Computed values

We ran PBEsol on HSE06 geometries on Si substituting for P (Si_P) in InP (charge 0, spin 1/2, about Cs symmetry, nucleus: P with 4 In at 2.56 to 2.59 Å, 4.14 Å from the atom with the most spin, mean of 2 alike) (remark: sensitive to the k-mesh; the isotropic part lacks core polarization; in a test radical the isotropic part was over 25% off the all-electron value) and found that its isotropic ³¹P hyperfine coupling constant is 17.6 MHz and its axial hyperfine parameter b of phosphorus-31 (with A∥ = a + 2b) is 16.5 MHz.